transition-state theory on RPBE with PBEsol's prefactor predicts that a single Au adatom on 3% biaxially tensile-strained Rh(111) (remark: not checked against measurements; only a scale, as the barrier is under 3 kT) has a per-path rate constant for hopping in the lowest-barrier direction at 250 °C of 9.2e+10 s⁻¹ and a per-path rate constant for hopping in the lowest-barrier direction at 400 °C of 1.6e+11 s⁻¹.
HSE gives a V_O–H complex near the m-HfO2(001)/a-SiO2 interface (depth in a-SiO2 = 2.0 Å, relative to interface 1) (remark: one site in one model; a nearby site is lower; a lower state of another sort isn't counted; includes a wider rearrangement of the stack; not checked against measurements) a binding energy of H relative to a free H atom (positive if bound), charge state 0 before and after binding of 1.82 eV and a binding energy (positive if bound) relative to a free H atom (Fermi level at the CBM of monoclinic HfO2) of 3.86 eV.
r²SCAN gives Cl on Se's site next to interstitial H in 2H-WSe2 (P63/mmc) (2H polytype, at the measured lattice, charge 0, Cs symmetry) a d(H–W) at the defect of 1.615 angstrom, a d(Cl–H) at the defect of 1.907 angstrom and a net μ_spin of 0 μ_B.
LC-ωPBE-D3(BJ)/SMD//B3LYP-D4 predicts that F⁻-induced Si–O bond scission in the SiO2 model cluster Si(OH)2F-OSi(OH)3 in water (no explicit water beyond the model, etchant concentration 1 mol·L⁻¹, associative mechanism) (remark: this method missed its lab check; with so few waters the barrier may be far off) has an activation free energy at 25 °C (largest rise from the reactants or any earlier minimum) of 72.2 kJ mol⁻¹ and a log10 k (Eyring, per bond, k in s⁻¹, 25 °C, 1 M etchant) of 0.1.
HSE06 ΔSCF on r2SCAN+rVV10 geometries gives an N atom (in C5H15N2Sn; bonded to 2 C and Sn, and to Zn of the surface) of the adsorbed product of the step O-H* + SnMe(NMe2)3 → O-SnMe(NMe2)2* + HNMe2 on hydroxylated wurtzite ZnO(0001) (5.6 bridging OH/nm²) (surface coverage 0.92 nm⁻²) (remark: its lab check passed, but had no case like this; the slab has an unscreened polarization field; the slab's own field lowers the top's lines by roughly 0.2 eV against the substrate's; the product may have lower forms) an EB(N 1s) (adsorbate-free surface E_vac = 0, calibrated to one experimental line) of 401.48 eV.
r²SCAN gives B on Mg's site next to Sc on Mg's site in MgO (Fm-3m) (in its lowest form at each charge) (remark: not checked against measurements) a ΔV_rel (q = +1, EF = EV) of 5.9 Å³ and a relaxation volume in charge state +1 with the Fermi level at the conduction band minimum of 15.7 Å³.
r²SCAN gives a chromium substitutional on silicon (CrSi) in Si2Ti (Cmcm) (most stable of the symmetry-inequivalent sites) a q_Bader(Cr) of 0.44 e, a μ(Cr) of 3.18 μ_B, a relaxation volume of 2.8 Å³, a shortest Cr-Si interatomic distance of 2.50 angstrom and a shortest Cr-Ti interatomic distance of 2.71 angstrom.
HSE06 on r2SCAN geometries predicts that a Ga atom (bonded to 4 O; 2.62 Å from the defect) at interstitial H (charge -1; as H on metal; nearest metals In at 2.0 Å, In at 2.0 Å, Ga at 2.6 Å, Zn at 3.2 Å and In at 3.3 Å) in amorphous In-Ga-Zn oxide (In:Ga:Zn = 2:3:1) (remark: such values missed their lab check; a learned potential made the glass; usually not the lowest form at this charge) has a gallium-71 quadrupolar coupling C_Q of -17.5 MHz.
PW6B95-D3(BJ) on a saddle from the learned potential OrbMol-v2 predicts that the gas-phase ligand exchange Ru(acac)2(CO)2 + AlH3 → RuH(acac)(CO)2 + AlH2(acac) (acac: acetylacetonate) (remark: not checked against measurements; DFT didn't confirm this saddle) has a saddle-point electronic energy relative to the reactant asymptote on the singlet PES (step 2 of 2) of -186.3 kJ mol⁻¹.
RPBE ΔSCF on r2SCAN+rVV10 geometries gives a C atom (in C11H19O2; bonded to 3 H and C; one of 6 alike) of reacted 2,2,6,6-tetramethyl-3,5-heptanedione (enol) (split into C11H19O2 (on Mo) and H (on O)) on O-covered Mo(110) (0.50 ML, threefold sites, 2×1) (surface coverage 0.55 nm⁻²) (remark: its lab check passed, but had no case like this; other products may be lower) a C 1s core-level binding energy relative to EF (calibrated against one experimental peak) of 284.90 eV.
HISS gives molecular O2 at an interstitial site in a-In-Zn-O (In:Zn atomic ratio 1:2) (εF at the CBM, chemical potential taken from O2 gas) (remark: a learned potential made the glass; not checked against measurements, and a related check on crystals missed; without dispersion) a site-to-site spread (1σ) in formation energy next to voids for charge state 0 of 0.63 eV.
r2SCAN-D4//ωB97X-D3(BJ) predicts that the gas-phase dissociative ionization e⁻ + Cu(acac)(NMe3) → Cu(NMe3) + acac⁺ (rearranged) + 2 e⁻ (acac: acetylacetonato) (remark: not checked against measurements) has a thermodynamic threshold (T = 0 K) of 12.51 eV.
HSE06-D3(BJ)//r2SCAN+rVV10 gives the etch step (*N)SiF3 + HF(g) + NH3(g) → *NH + NH3(g) + SiF4(g) (HF breaking the last Si-N back bond, with NH3 as the proton's relay; once the site has reacted with 2 HF) on β-Si3N4(0001) (F: 6.0 nm⁻², NH: 6.0 nm⁻²) (simulation box with 1.50 nm² in-plane area) (remark: not checked against measurements) a total adsorption energy of the two co-adsorbed reactants (negative for exothermic adsorption) of -1.20 eV, a net energy change from isolated reactants to isolated products of -0.72 eV, a reaction energy from separated reactants to adsorbed products of -1.46 eV and a total desorption energy of the two gaseous products of 0.74 eV.
LC-ωPBE-D3(BJ)/SMD//B3LYP-D4 gives the aqueous cleavage of the Si-N bond of Si(OSiH3)2(NH2)-NHSiH3 (a cluster model of silicon oxynitride) by HO2⁻ (keeping its O-O bond) (1 M etchant, 3 more waters treated explicitly, associative channel) (remark: this method missed its lab check) a ΔGRC relative to isolated reactants (T = 25 °C) of 18.8 kJ mol⁻¹, a Gibbs free energy of the first intermediate (adduct) relative to the separated reactants at 25 °C of 2.9 kJ mol⁻¹, a Gibbs free energy of the second transition state (H transfer) relative to the separated reactants at 25 °C of 28.1 kJ mol⁻¹, a ΔG(separated reactants → adduct Int2) at 25 °C of 28.3 kJ mol⁻¹, a Gibbs energy ΔG of the Si–N bond-breaking transition state TS3 at 25 °C referenced to infinitely separated reactants of 44.3 kJ mol⁻¹ and a ΔGPC relative to isolated reactants (T = 25 °C) of -9.2 kJ mol⁻¹.
GGA-PBEsol gives a perovskite BaTiO3 supercell of 8 formula units with 2 Ba replaced by Na and 1 O removed (lowest-energy config. found, stress = 0, SG Pm, pseudocubic a ≤ b ≤ c, single domain, 0 K, const. strain) (remark: the same calculation in r2SCAN+rVV10 missed its lab check; the cell is polar, so this may be a frozen ferroelectric's response) a large-signal permittivity along a over ±1 MV/cm of 159, an electric-field-induced polarisation in the a direction at 1 MV/cm of 13.99 μC cm⁻² and an energy storage density at 1 MV/cm along the a axis of 5.09 J/cm³.
r²SCAN predicts that a Ga atom (bonded to 4 O at 1.82 to 1.91 Å) in a-In–Ga–Zn–O with cation ratio In:Ga:Zn = 10:1:1 (quenched structure 5, no defects) (remark: such values missed their lab check; a learned potential made the glass) has a gallium-71 quadrupolar coupling C_Q of 18.6 MHz and an asymmetry parameter η of the electric field gradient tensor of 0.89.